Relaxed structures from a DFT study of Mo at the coincidence interface of Cu(111) with Ru(0001)

They can include metastable forms and reference structures, such as a clean host or a free molecule. Learned potentials proposed many of the starting structures, and made any amorphous part.

A periodic cell (Cu90MoRu48), relaxed in r2SCAN with the first 25 atoms held:
139
Lattice="8.8487 2.1895 0 -6.3205 6.5684 0 0 0 23.3596" pbc="T T T"
Ru 1.865 1.82 19.224
Ru -0.64 2.51 19.224
Ru 6.286 2.876 19.211
Ru 3.736 3.631 19.201
Ru 1.248 4.398 19.211
Ru -1.245 5.075 19.206
Ru 5.706 5.415 19.201
Ru -3.764 5.81 19.211
Ru 3.176 6.228 19.201
Ru -6.305 6.564 19.224
Ru 0.625 6.946 19.206
Ru -1.931 7.631 19.206
Cu 0.414 1.442 21.442
Cu 3.009 1.428 21.478
Cu 5.542 1.465 21.459
Cu 1.751 3.516 21.503
Cu -0.872 3.696 21.478
Cu 6.797 3.752 21.503
Cu 0.398 5.747 21.459
Cu -4.779 5.815 21.503
Cu -2.171 5.871 21.459
Cu 1.633 7.959 21.478
Cu 4.341 3.645 21.597
Cu -3.459 3.742 21.597
Cu 2.886 5.696 21.597
Cu 1.695 0.715 0.175
Cu -2.109 2.902 0.221
Cu 0.405 2.875 0.174
Cu 2.974 2.88 0.22
Cu 5.534 2.874 0.227
Cu 8.03 2.868 0.174
Cu 1.656 5.031 0.232
Cu -3.383 5.122 0.236
Cu -0.866 5.079 0.188
Cu 0.433 7.233 0.188
Cu 2.944 7.245 0.218
Cu -2.081 7.281 0.19
Cu 4.218 5.072 0.28
Cu -0.826 2.121 2.256
Cu 1.697 2.142 2.257
Cu 4.241 2.141 2.27
Cu 6.779 2.12 2.259
Cu -2.097 4.328 2.273
Cu 0.418 4.311 2.265
Cu 2.959 4.319 2.293
Cu 5.502 4.317 2.291
Cu -5.866 6.515 2.257
Cu -3.348 6.539 2.269
Cu -0.822 6.51 2.252
Cu 1.709 6.502 2.267
Cu 4.235 6.522 2.295
Cu 0.46 1.383 4.329
Cu 2.981 1.401 4.331
Cu 5.514 1.382 4.31
Cu -3.336 3.572 4.344
Cu -0.816 3.561 4.327
Cu 1.706 3.575 4.336
Cu 4.243 3.578 4.342
Cu 6.78 3.564 4.331
Cu -4.589 5.776 4.336
Cu -2.072 5.766 4.32
Cu 0.457 5.76 4.31
Cu 2.987 5.767 4.342
Cu 1.732 7.954 4.314
Cu 0.48 7.208 6.349
Cu 1.745 0.648 6.408
Cu -2.063 2.806 6.403
Cu 0.46 2.816 6.406
Cu 2.98 2.844 6.404
Cu 5.515 2.819 6.375
Cu 8.063 2.823 6.394
Cu -3.31 5.012 6.397
Cu -0.789 5.002 6.358
Cu 1.735 5.024 6.388
Cu 4.261 5.02 6.411
Cu -2.062 7.207 6.369
Cu 3.019 7.221 6.383
Cu 4.228 2.075 8.422
Cu 6.782 2.071 8.408
Cu -2.025 4.229 8.445
Cu 0.502 4.269 8.436
Cu -0.767 6.446 8.364
Cu 1.78 6.497 8.407
Cu -0.796 2.056 8.497
Cu 1.734 2.088 8.501
Cu 5.517 4.247 8.471
Cu 3.007 4.301 8.485
Cu -3.293 6.437 8.457
Cu -5.818 6.476 8.469
Cu 4.303 6.46 8.479
Cu -1.906 5.65 10.444
Cu 0.569 5.803 10.412
Cu -0.875 7.853 10.406
Cu 2.969 1.221 10.544
Cu 4.205 3.445 10.539
Cu 6.728 3.425 10.527
Cu -0.618 3.534 10.526
Cu -4.583 5.717 10.542
Cu 1.699 7.99 10.488
Cu 0.473 1.354 10.591
Cu 1.818 3.558 10.561
Cu 2.996 5.817 10.562
Mo -3.246 3.468 10.791
Ru 1.465 0.376 12.819
Ru 3.376 2.197 12.823
Ru 0.803 2.897 12.815
Ru 7.824 3.251 12.819
Ru -1.679 3.668 12.805
Ru 5.281 3.975 12.789
Ru 2.721 4.693 12.832
Ru 0.184 5.439 12.838
Ru -2.356 6.229 12.822
Ru 4.563 6.591 12.785
Ru 2.1 7.255 12.845
Ru -0.399 8.026 12.836
Ru 1.889 1.814 14.946
Ru 6.317 2.911 14.946
Ru 3.79 3.644 14.949
Ru 1.251 4.361 14.938
Ru -1.289 5.098 14.93
Ru 0.626 6.915 14.923
Ru -1.904 7.66 14.921
Ru 2.526 8.737 14.949
Ru -0.646 2.537 14.956
Ru 5.674 5.455 14.954
Ru -3.803 5.822 14.957
Ru 3.155 6.178 14.973
Ru 3.362 2.172 17.094
Ru 0.833 2.908 17.096
Ru 7.784 3.261 17.112
Ru -1.691 3.631 17.103
Ru 5.256 3.988 17.119
Ru 2.727 4.731 17.127
Ru 0.199 5.463 17.075
Ru -2.316 6.188 17.091
Ru 4.637 6.551 17.116
Ru -4.848 6.918 17.102
Ru 2.096 7.284 17.101
Ru -0.433 8.004 17.075

A periodic cell (Cu90MoRu48), relaxed in r2SCAN with the first 25 atoms held:
139
Lattice="8.8487 2.1895 0 -6.3205 6.5684 0 0 0 23.3596" pbc="T T T"
Ru 1.865 1.82 19.224
Ru -0.64 2.51 19.224
Ru 6.286 2.876 19.211
Ru 3.736 3.631 19.201
Ru 1.248 4.398 19.211
Ru -1.245 5.075 19.206
Ru 5.706 5.415 19.201
Ru -3.764 5.81 19.211
Ru 3.176 6.228 19.201
Ru -6.305 6.564 19.224
Ru 0.625 6.946 19.206
Ru -1.931 7.631 19.206
Cu 0.414 1.442 21.442
Cu 3.009 1.428 21.478
Cu 5.542 1.465 21.459
Cu 1.751 3.516 21.503
Cu -0.872 3.696 21.478
Cu 6.797 3.752 21.503
Cu 0.398 5.747 21.459
Cu -4.779 5.815 21.503
Cu -2.171 5.871 21.459
Cu 1.633 7.959 21.478
Cu 4.341 3.645 21.597
Cu -3.459 3.742 21.597
Cu 2.886 5.696 21.597
Cu 1.704 0.74 0.173
Cu -2.098 2.926 0.219
Cu 0.415 2.899 0.175
Cu 2.984 2.905 0.22
Cu 5.546 2.898 0.229
Cu 8.041 2.893 0.171
Cu -3.372 5.145 0.232
Cu -0.856 5.105 0.189
Cu 1.665 5.057 0.234
Cu -2.07 7.305 0.185
Cu 0.443 7.257 0.189
Cu 2.952 7.269 0.221
Cu 4.228 5.097 0.275
Cu -0.806 2.169 2.256
Cu 1.716 2.189 2.257
Cu 4.262 2.184 2.265
Cu 6.803 2.168 2.257
Cu -2.078 4.373 2.271
Cu 0.436 4.36 2.266
Cu 2.978 4.367 2.291
Cu 5.521 4.366 2.285
Cu 1.724 6.548 2.273
Cu -5.847 6.563 2.254
Cu -3.328 6.584 2.262
Cu -0.805 6.558 2.255
Cu 4.253 6.567 2.292
Cu 0.488 1.456 4.326
Cu 3.01 1.465 4.322
Cu 5.55 1.454 4.308
Cu -3.309 3.64 4.342
Cu -0.788 3.632 4.329
Cu 1.733 3.647 4.335
Cu 4.272 3.642 4.331
Cu 6.808 3.636 4.323
Cu -4.563 5.842 4.329
Cu -2.046 5.833 4.318
Cu 0.478 5.828 4.321
Cu 3.011 5.835 4.343
Cu 1.764 8.023 4.319
Cu 1.78 0.735 6.397
Cu -2.026 2.898 6.401
Cu 0.496 2.916 6.407
Cu 3.016 2.927 6.386
Cu 5.559 2.913 6.371
Cu 8.103 2.921 6.385
Cu -3.279 5.1 6.392
Cu -0.762 5.094 6.375
Cu 1.764 5.114 6.397
Cu 4.293 5.098 6.395
Cu -2.015 7.299 6.353
Cu 0.527 7.302 6.36
Cu 3.057 7.306 6.391
Cu 4.286 2.198 8.397
Cu 6.843 2.205 8.41
Cu -3.238 6.554 8.436
Cu -0.704 6.569 8.373
Cu 1.837 6.606 8.434
Cu -0.745 2.183 8.491
Cu 1.774 2.201 8.473
Cu -1.992 4.34 8.45
Cu 0.532 4.391 8.465
Cu 3.038 4.391 8.467
Cu 5.558 4.355 8.459
Cu -5.767 6.584 8.474
Cu 4.342 6.552 8.467
Cu 5.516 1.47 10.39
Cu -1.834 5.784 10.428
Cu 3.06 1.426 10.47
Cu 4.253 3.62 10.545
Cu 6.779 3.642 10.54
Cu 0.636 5.951 10.457
Cu 1.733 8.134 10.496
Cu 0.503 1.492 10.578
Cu -3.175 3.554 10.559
Cu -0.617 3.674 10.559
Cu 1.821 3.661 10.563
Cu 3.076 5.842 10.561
Mo -4.446 5.787 10.729
Ru 1.428 0.394 12.771
Ru 3.383 2.203 12.835
Ru 0.813 2.89 12.824
Ru 7.801 3.247 12.827
Ru -1.71 3.616 12.84
Ru 5.286 4.005 12.832
Ru 2.72 4.676 12.838
Ru 0.159 5.419 12.831
Ru -2.346 6.206 12.822
Ru 4.597 6.507 12.77
Ru 2.101 7.232 12.819
Ru -0.397 7.992 12.832
Ru 6.313 2.895 14.933
Ru 1.253 4.358 14.941
Ru -1.29 5.084 14.923
Ru -3.808 5.811 14.944
Ru 0.623 6.904 14.924
Ru -1.912 7.645 14.91
Ru 2.526 8.723 14.947
Ru 1.89 1.814 14.97
Ru -0.642 2.527 14.951
Ru 3.788 3.637 14.961
Ru 5.676 5.444 14.986
Ru 3.16 6.179 14.958
Ru 3.365 2.166 17.109
Ru 0.831 2.905 17.101
Ru 7.784 3.256 17.103
Ru -1.688 3.628 17.108
Ru 5.255 3.981 17.116
Ru 2.726 4.731 17.116
Ru 0.196 5.46 17.071
Ru -2.317 6.186 17.084
Ru 4.637 6.549 17.12
Ru -4.847 6.913 17.101
Ru 2.098 7.278 17.111
Ru -0.432 8 17.071

A periodic cell (Cu90MoRu48), relaxed in r2SCAN with the first 25 atoms held:
139
Lattice="8.8487 2.1895 0 -6.3205 6.5684 0 0 0 23.3596" pbc="T T T"
Ru 1.865 1.82 19.224
Ru -0.64 2.51 19.224
Ru 6.286 2.876 19.211
Ru 3.736 3.631 19.201
Ru 1.248 4.398 19.211
Ru -1.245 5.075 19.206
Ru 5.706 5.415 19.201
Ru -3.764 5.81 19.211
Ru 3.176 6.228 19.201
Ru -6.305 6.564 19.224
Ru 0.625 6.946 19.206
Ru -1.931 7.631 19.206
Cu 0.414 1.442 21.442
Cu 3.009 1.428 21.478
Cu 5.542 1.465 21.459
Cu 1.751 3.516 21.503
Cu -0.872 3.696 21.478
Cu 6.797 3.752 21.503
Cu 0.398 5.747 21.459
Cu -4.779 5.815 21.503
Cu -2.171 5.871 21.459
Cu 1.633 7.959 21.478
Cu 4.341 3.645 21.597
Cu -3.459 3.742 21.597
Cu 2.886 5.696 21.597
Cu 1.683 0.737 0.175
Cu -2.119 2.924 0.218
Cu 0.394 2.896 0.175
Cu 2.964 2.9 0.218
Cu 5.524 2.894 0.231
Cu 8.017 2.889 0.175
Cu -3.394 5.143 0.231
Cu -0.877 5.101 0.187
Cu 1.645 5.054 0.231
Cu -2.092 7.303 0.188
Cu 0.422 7.255 0.188
Cu 2.93 7.267 0.218
Cu 4.208 5.093 0.278
Cu -0.849 2.163 2.255
Cu 1.675 2.183 2.255
Cu 4.219 2.18 2.269
Cu 6.758 2.16 2.263
Cu -2.118 4.369 2.27
Cu 0.396 4.355 2.264
Cu 2.938 4.359 2.287
Cu 5.484 4.359 2.287
Cu 1.684 6.544 2.269
Cu -5.891 6.557 2.255
Cu -3.37 6.578 2.264
Cu -0.845 6.553 2.252
Cu 4.211 6.565 2.287
Cu 0.424 1.447 4.324
Cu 5.483 1.444 4.317
Cu 2.947 1.458 4.323
Cu -3.37 3.635 4.332
Cu -0.848 3.626 4.324
Cu 1.676 3.637 4.331
Cu 4.216 3.638 4.332
Cu 6.75 3.624 4.33
Cu -4.626 5.836 4.33
Cu -2.104 5.828 4.317
Cu 0.421 5.824 4.317
Cu 2.953 5.825 4.332
Cu 1.7 8.013 4.323
Cu 1.692 0.728 6.396
Cu -2.108 2.891 6.385
Cu 0.419 2.902 6.397
Cu 2.946 2.921 6.384
Cu 5.479 2.904 6.381
Cu 8.023 2.903 6.396
Cu -3.359 5.093 6.382
Cu -0.839 5.088 6.369
Cu 1.691 5.103 6.383
Cu 4.219 5.096 6.395
Cu -2.106 7.292 6.367
Cu 0.438 7.289 6.368
Cu 2.974 7.288 6.385
Cu 4.19 2.189 8.424
Cu 6.737 2.19 8.428
Cu -2.09 4.335 8.429
Cu 0.447 4.377 8.432
Cu -3.362 6.537 8.428
Cu -0.831 6.558 8.389
Cu 1.721 6.58 8.428
Cu -0.841 2.175 8.477
Cu 1.694 2.187 8.476
Cu 2.96 4.39 8.462
Cu 5.466 4.358 8.461
Cu 4.242 6.542 8.462
Cu -5.88 6.552 8.477
Cu 5.386 1.442 10.43
Cu -2.028 5.754 10.433
Cu 0.471 5.927 10.439
Cu 2.972 1.318 10.505
Cu -0.729 3.72 10.512
Cu 1.748 3.719 10.529
Cu 6.651 3.652 10.529
Cu -4.582 5.738 10.529
Cu 1.574 8.072 10.509
Cu -3.309 3.591 10.57
Cu 4.149 3.621 10.568
Cu 2.978 5.898 10.572
Mo 0.428 1.448 10.728
Ru 3.397 2.192 12.821
Ru 0.809 2.908 12.763
Ru 7.802 3.222 12.764
Ru -1.721 3.63 12.822
Ru 5.295 3.998 12.833
Ru 2.733 4.691 12.832
Ru 4.61 6.562 12.833
Ru -4.819 6.93 12.768
Ru 2.114 7.235 12.82
Ru 0.193 5.416 12.853
Ru -2.339 6.205 12.854
Ru -0.388 8.005 12.85
Ru 1.889 1.811 14.939
Ru -0.641 2.525 14.939
Ru -1.273 5.078 14.922
Ru 0.638 6.911 14.922
Ru -1.904 7.649 14.92
Ru 2.532 8.735 14.939
Ru 6.308 2.898 14.972
Ru 3.782 3.635 14.957
Ru 1.266 4.364 14.975
Ru 5.681 5.443 14.957
Ru -3.793 5.808 14.974
Ru 3.167 6.183 14.96
Ru 3.364 2.167 17.103
Ru 0.834 2.903 17.101
Ru 7.789 3.257 17.101
Ru -1.688 3.627 17.104
Ru 5.256 3.986 17.119
Ru 2.731 4.732 17.119
Ru 0.198 5.462 17.078
Ru -2.311 6.185 17.08
Ru 4.639 6.546 17.12
Ru -4.845 6.915 17.1
Ru 2.101 7.281 17.103
Ru -0.43 7.998 17.081

A periodic cell (Cu90MoRu48), relaxed in r2SCAN with the first 25 atoms held:
139
Lattice="8.8487 2.1895 0 -6.3205 6.5684 0 0 0 23.3596" pbc="T T T"
Ru 1.865 1.82 19.224
Ru -0.64 2.51 19.224
Ru 6.286 2.876 19.211
Ru 3.736 3.631 19.201
Ru 1.248 4.398 19.211
Ru -1.245 5.075 19.206
Ru 5.706 5.415 19.201
Ru -3.764 5.81 19.211
Ru 3.176 6.228 19.201
Ru -6.305 6.564 19.224
Ru 0.625 6.946 19.206
Ru -1.931 7.631 19.206
Cu 0.414 1.442 21.442
Cu 3.009 1.428 21.478
Cu 5.542 1.465 21.459
Cu 1.751 3.516 21.503
Cu -0.872 3.696 21.478
Cu 6.797 3.752 21.503
Cu 0.398 5.747 21.459
Cu -4.779 5.815 21.503
Cu -2.171 5.871 21.459
Cu 1.633 7.959 21.478
Cu 4.341 3.645 21.597
Cu -3.459 3.742 21.597
Cu 2.886 5.696 21.597
Cu 1.702 0.741 0.172
Cu -2.1 2.929 0.218
Cu 0.414 2.902 0.176
Cu 2.982 2.908 0.22
Cu 5.545 2.901 0.227
Cu 8.038 2.896 0.174
Cu -3.375 5.149 0.231
Cu -0.857 5.108 0.189
Cu 1.662 5.061 0.233
Cu -2.073 7.309 0.189
Cu 0.44 7.26 0.19
Cu 2.951 7.271 0.22
Cu 4.228 5.099 0.278
Cu -0.812 2.175 2.256
Cu 1.712 2.192 2.254
Cu 4.259 2.194 2.264
Cu 6.796 2.172 2.259
Cu -2.082 4.379 2.269
Cu 0.432 4.365 2.267
Cu 2.972 4.375 2.288
Cu 5.519 4.37 2.289
Cu -5.853 6.568 2.253
Cu -3.333 6.588 2.264
Cu -0.809 6.563 2.255
Cu 1.72 6.554 2.272
Cu 4.25 6.573 2.291
Cu 0.48 1.461 4.325
Cu 3.008 1.476 4.318
Cu 5.539 1.462 4.311
Cu -3.314 3.647 4.34
Cu -0.796 3.641 4.329
Cu 6.804 3.641 4.329
Cu 1.729 3.651 4.327
Cu 4.263 3.657 4.332
Cu -2.053 5.841 4.32
Cu 0.473 5.838 4.32
Cu 3.005 5.845 4.342
Cu -4.571 5.85 4.33
Cu 1.755 8.03 4.32
Cu 1.779 0.749 6.385
Cu -2.034 2.904 6.398
Cu 0.489 2.92 6.395
Cu 3.01 2.943 6.386
Cu 5.543 2.929 6.369
Cu 8.096 2.923 6.396
Cu -3.288 5.108 6.391
Cu -0.769 5.105 6.374
Cu 1.756 5.122 6.384
Cu 4.282 5.12 6.405
Cu -2.025 7.311 6.362
Cu 0.511 7.313 6.361
Cu 3.044 7.318 6.394
Cu 4.263 2.216 8.408
Cu 6.816 2.222 8.419
Cu -1.997 4.345 8.445
Cu 0.522 4.383 8.437
Cu -3.236 6.56 8.424
Cu -0.724 6.578 8.382
Cu 1.813 6.62 8.434
Cu -0.745 2.181 8.487
Cu 1.778 2.211 8.469
Cu 3.022 4.415 8.472
Cu 5.537 4.388 8.46
Cu -5.755 6.595 8.475
Cu 4.325 6.576 8.475
Cu 5.469 1.47 10.396
Cu -1.882 5.772 10.441
Cu 0.593 5.883 10.419
Cu 3.018 1.358 10.499
Cu -0.631 3.672 10.549
Cu 6.728 3.763 10.519
Cu -4.443 5.81 10.53
Cu 0.555 1.535 10.575
Cu 4.229 3.621 10.55
Cu -3.23 3.668 10.575
Cu 1.828 3.686 10.563
Cu 3.103 5.888 10.581
Mo 1.748 8.172 10.677
Ru 3.387 2.183 12.83
Ru 0.822 2.898 12.823
Ru 7.789 3.254 12.758
Ru -1.72 3.612 12.83
Ru 5.28 4.006 12.832
Ru 2.731 4.68 12.845
Ru 0.163 5.404 12.828
Ru -2.367 6.21 12.829
Ru 4.609 6.549 12.844
Ru -4.856 6.927 12.804
Ru 2.096 7.196 12.781
Ru -0.399 7.999 12.836
Ru 1.882 1.804 14.933
Ru 6.322 2.893 14.926
Ru 1.258 4.361 14.948
Ru -1.284 5.085 14.918
Ru -3.813 5.815 14.935
Ru 0.627 6.904 14.942
Ru -1.909 7.644 14.927
Ru 2.522 8.731 14.944
Ru -0.644 2.535 14.962
Ru 3.785 3.631 14.954
Ru 5.676 5.446 14.959
Ru 3.162 6.17 15.003
Ru 3.361 2.166 17.093
Ru 0.834 2.902 17.102
Ru 7.784 3.257 17.1
Ru -1.69 3.627 17.097
Ru 5.256 3.983 17.116
Ru 2.725 4.726 17.122
Ru 0.196 5.457 17.084
Ru -2.319 6.184 17.073
Ru 4.641 6.549 17.126
Ru -4.846 6.914 17.107
Ru 2.098 7.282 17.099
Ru -0.434 8.003 17.085

A periodic cell (Cu90MoRu48), relaxed in r2SCAN with the first 25 atoms held:
139
Lattice="8.8487 2.1895 0 -6.3205 6.5684 0 0 0 23.3596" pbc="T T T"
Ru 1.865 1.82 19.224
Ru -0.64 2.51 19.224
Ru 6.286 2.876 19.211
Ru 3.736 3.631 19.201
Ru 1.248 4.398 19.211
Ru -1.245 5.075 19.206
Ru 5.706 5.415 19.201
Ru -3.764 5.81 19.211
Ru 3.176 6.228 19.201
Ru -6.305 6.564 19.224
Ru 0.625 6.946 19.206
Ru -1.931 7.631 19.206
Cu 0.414 1.442 21.442
Cu 3.009 1.428 21.478
Cu 5.542 1.465 21.459
Cu 1.751 3.516 21.503
Cu -0.872 3.696 21.478
Cu 6.797 3.752 21.503
Cu 0.398 5.747 21.459
Cu -4.779 5.815 21.503
Cu -2.171 5.871 21.459
Cu 1.633 7.959 21.478
Cu 4.341 3.645 21.597
Cu -3.459 3.742 21.597
Cu 2.886 5.696 21.597
Cu 1.665 0.768 0.172
Cu 0.377 2.927 0.175
Cu 2.946 2.934 0.22
Cu 5.507 2.925 0.237
Cu 8 2.921 0.177
Cu -2.138 2.954 0.218
Cu -0.896 5.133 0.188
Cu 1.626 5.088 0.232
Cu -3.415 5.174 0.227
Cu -2.11 7.335 0.191
Cu 0.403 7.286 0.192
Cu 2.911 7.299 0.22
Cu 4.191 5.124 0.277
Cu -0.886 2.226 2.256
Cu 1.641 2.242 2.255
Cu 4.185 2.24 2.272
Cu 6.725 2.219 2.269
Cu -2.156 4.429 2.269
Cu 0.361 4.416 2.264
Cu 2.904 4.421 2.289
Cu 5.447 4.419 2.292
Cu -5.925 6.617 2.256
Cu -3.406 6.636 2.261
Cu -0.88 6.614 2.258
Cu 1.648 6.603 2.274
Cu 4.176 6.621 2.289
Cu 0.368 1.538 4.319
Cu 2.896 1.543 4.321
Cu 5.432 1.53 4.323
Cu -3.421 3.721 4.34
Cu -0.903 3.719 4.325
Cu 1.624 3.726 4.329
Cu 4.162 3.723 4.34
Cu 6.695 3.711 4.333
Cu -4.677 5.92 4.33
Cu -2.158 5.915 4.319
Cu 0.369 5.91 4.323
Cu 2.902 5.913 4.342
Cu 1.652 8.099 4.327
Cu 1.619 0.847 6.382
Cu -2.174 3.002 6.393
Cu 0.343 3.03 6.391
Cu 2.869 3.031 6.386
Cu 5.411 3.008 6.391
Cu 7.951 3.018 6.392
Cu -3.424 5.207 6.39
Cu -0.908 5.211 6.38
Cu 1.626 5.22 6.392
Cu 4.155 5.204 6.404
Cu -2.175 7.399 6.373
Cu 0.375 7.401 6.374
Cu 2.911 7.406 6.396
Cu 4.083 2.317 8.422
Cu 6.673 2.32 8.443
Cu -2.166 4.473 8.443
Cu 0.358 4.547 8.445
Cu -3.462 6.689 8.432
Cu -0.912 6.719 8.415
Cu 1.661 6.728 8.445
Cu 0.354 0.14 8.465
Cu -0.92 2.305 8.47
Cu 1.568 2.352 8.453
Cu 2.871 4.52 8.47
Cu 5.391 4.459 8.469
Cu 4.173 6.669 8.462
Cu 5.286 1.722 10.436
Cu 2.732 1.568 10.478
Cu -3.392 3.693 10.531
Cu -0.774 3.802 10.503
Cu -4.767 5.88 10.503
Cu 0.403 6.147 10.466
Cu 1.544 8.263 10.548
Cu 0.33 1.576 10.573
Cu 4.048 3.786 10.572
Cu 6.661 3.827 10.557
Cu 1.618 3.862 10.555
Cu 2.891 6.001 10.574
Mo -2.166 5.958 10.661
Ru 3.433 2.158 12.815
Ru 0.845 2.861 12.804
Ru 7.817 3.234 12.808
Ru -1.718 3.601 12.814
Ru 5.294 3.98 12.813
Ru 2.748 4.688 12.829
Ru 0.194 5.376 12.819
Ru 4.62 6.571 12.815
Ru -4.828 6.922 12.806
Ru 2.118 7.237 12.807
Ru -0.379 7.962 12.816
Ru -2.313 6.174 12.917
Ru 1.907 1.795 14.939
Ru -0.628 2.517 14.931
Ru 6.324 2.885 14.924
Ru 3.797 3.62 14.944
Ru 1.273 4.338 14.944
Ru 5.681 5.44 14.94
Ru 3.165 6.166 14.949
Ru 0.64 6.886 14.921
Ru 2.536 8.72 14.926
Ru -1.255 5.056 14.974
Ru -3.804 5.802 14.988
Ru -1.885 7.647 14.977
Ru 3.365 2.167 17.11
Ru 0.838 2.895 17.097
Ru 7.792 3.251 17.09
Ru -1.687 3.61 17.105
Ru 5.262 3.978 17.108
Ru 2.734 4.725 17.112
Ru 0.214 5.452 17.087
Ru -2.31 6.177 17.085
Ru 4.641 6.535 17.124
Ru -4.847 6.914 17.108
Ru 2.105 7.275 17.091
Ru -0.415 7.997 17.085

A periodic cell (Cu90MoRu48), relaxed in r2SCAN with the first 25 atoms held:
139
Lattice="8.8487 2.1895 0 -6.3205 6.5684 0 0 0 23.3596" pbc="T T T"
Ru 1.865 1.82 19.224
Ru -0.64 2.51 19.224
Ru 6.286 2.876 19.211
Ru 3.736 3.631 19.201
Ru 1.248 4.398 19.211
Ru -1.245 5.075 19.206
Ru 5.706 5.415 19.201
Ru -3.764 5.81 19.211
Ru 3.176 6.228 19.201
Ru -6.305 6.564 19.224
Ru 0.625 6.946 19.206
Ru -1.931 7.631 19.206
Cu 0.414 1.442 21.442
Cu 3.009 1.428 21.478
Cu 5.542 1.465 21.459
Cu 1.751 3.516 21.503
Cu -0.872 3.696 21.478
Cu 6.797 3.752 21.503
Cu 0.398 5.747 21.459
Cu -4.779 5.815 21.503
Cu -2.171 5.871 21.459
Cu 1.633 7.959 21.478
Cu 4.341 3.645 21.597
Cu -3.459 3.742 21.597
Cu 2.886 5.696 21.597
Cu 1.68 0.74 0.172
Cu -2.123 2.925 0.22
Cu 0.39 2.899 0.174
Cu 2.961 2.901 0.215
Cu 5.524 2.898 0.228
Cu 8.014 2.892 0.173
Cu -3.397 5.145 0.23
Cu -0.881 5.104 0.187
Cu 1.64 5.056 0.232
Cu -2.095 7.305 0.19
Cu 0.418 7.256 0.188
Cu 2.927 7.268 0.218
Cu 4.202 5.098 0.273
Cu -0.856 2.17 2.254
Cu 1.669 2.187 2.252
Cu 4.221 2.188 2.262
Cu 6.753 2.165 2.261
Cu -2.124 4.374 2.272
Cu 0.389 4.36 2.265
Cu 2.932 4.358 2.283
Cu 5.47 4.367 2.283
Cu 1.677 6.546 2.267
Cu -5.896 6.561 2.25
Cu -3.375 6.583 2.261
Cu -0.852 6.557 2.256
Cu 4.207 6.567 2.288
Cu 0.413 1.454 4.317
Cu 2.948 1.468 4.307
Cu 5.479 1.452 4.317
Cu -3.382 3.642 4.342
Cu -0.861 3.632 4.33
Cu 1.663 3.64 4.33
Cu 4.203 3.642 4.338
Cu 6.73 3.638 4.317
Cu -4.635 5.84 4.322
Cu -2.116 5.836 4.322
Cu 0.412 5.828 4.321
Cu 2.942 5.822 4.324
Cu 1.69 8.018 4.314
Cu 1.699 0.743 6.373
Cu -2.126 2.904 6.395
Cu 0.401 2.907 6.401
Cu 2.929 2.927 6.387
Cu 5.462 2.914 6.386
Cu 7.99 2.922 6.376
Cu -3.376 5.104 6.391
Cu -0.853 5.097 6.375
Cu 1.671 5.098 6.384
Cu 4.202 5.097 6.402
Cu -2.107 7.303 6.364
Cu 0.428 7.3 6.37
Cu 2.958 7.279 6.368
Cu 4.148 2.205 8.432
Cu -2.104 4.345 8.436
Cu 0.411 4.387 8.449
Cu -3.328 6.564 8.442
Cu -0.839 6.568 8.392
Cu 1.693 6.553 8.432
Cu -0.886 2.197 8.494
Cu 1.664 2.245 8.486
Cu 6.683 2.177 8.454
Cu 5.451 4.348 8.478
Cu 2.94 4.408 8.477
Cu 4.259 6.531 8.483
Mo -5.889 6.562 8.501
Cu 5.299 1.454 10.45
Cu -2.033 5.736 10.438
Cu 0.454 5.968 10.447
Cu 2.846 1.354 10.522
Cu -0.718 3.668 10.537
Cu 0.395 1.472 10.619
Cu -3.312 3.593 10.58
Cu 4.126 3.638 10.572
Cu 1.714 3.719 10.563
Cu 6.665 3.664 10.563
Cu -4.582 5.762 10.587
Cu 2.95 5.929 10.579
Cu 1.559 8.137 10.576
Ru 1.472 0.368 12.822
Ru 3.401 2.19 12.822
Ru 0.826 2.884 12.824
Ru 7.819 3.248 12.826
Ru -1.718 3.63 12.83
Ru 5.292 4.001 12.827
Ru 2.743 4.695 12.827
Ru 0.19 5.407 12.838
Ru -2.339 6.215 12.841
Ru 4.611 6.555 12.842
Ru 2.118 7.241 12.842
Ru -0.37 8.001 12.835
Ru 1.898 1.811 14.938
Ru -0.638 2.531 14.942
Ru 6.317 2.898 14.939
Ru 1.266 4.356 14.945
Ru -1.275 5.086 14.923
Ru -3.797 5.816 14.94
Ru 0.637 6.905 14.922
Ru -1.896 7.65 14.923
Ru 2.529 8.732 14.948
Ru 3.792 3.634 14.963
Ru 5.677 5.449 14.958
Ru 3.166 6.174 14.971
Ru 3.365 2.166 17.101
Ru 0.836 2.903 17.098
Ru 7.788 3.258 17.099
Ru -1.686 3.628 17.1
Ru 5.26 3.985 17.118
Ru 2.728 4.73 17.119
Ru 0.2 5.459 17.077
Ru -2.313 6.185 17.08
Ru 4.641 6.549 17.119
Ru -4.843 6.915 17.1
Ru 2.101 7.28 17.101
Ru -0.428 8 17.078
